compound, system, theory, remark, Hf 4f7/2 binding energy shift relative to the substrate peak [eV]
F/a-HfO2 at 6.7 F atoms nm⁻², "surface Hf atom (bonded to 5 F and O, and to N of the adsorbate; 1.7 Å below the adsorbate-free surface's top heavy atom) beside intact adsorbed N2H4, at a coverage of 0.84/nm²", PBEsol ΔSCF on r2SCAN+rVV10 geometries, "its lab check passed, but had no case like this; one small patch, and a learned potential made the glass; the surface is metastable, as it has a lower form; a bond of the surface opens; less sure for a transition metal in a compound", 1.24